r2SCAN with half a core hole gives an O atom (neighbours In at 2.12 Å (which has 5 O), In at 2.15 Å (5 O), In at 2.21 Å (5 O), In at 2.58 Å (7 O)) in a-In-Ga-O (cation ratio In:Ga = 3:1) (quenched sample no. 5, free of defects, convolved with a 1 eV broadening function, energies calibrated on the observed peak of ZnO) (remark: such values missed their lab check; a learned potential made the glass) an E_onset (O K-edge, σ = 0.25 Mb) of 530.86 eV, a centroid energy of the O K-edge absorption spectrum between 528 and 548 eV of 538.13 eV, a 1st peak energy in O K-XANES (of 3 peaks) of 532.8 eV, a photon energy of O K-edge absorption peak 2 of 3 of 536.6 eV and an O K-edge XANES peak position (peak 3 of 3) of 543.7 eV.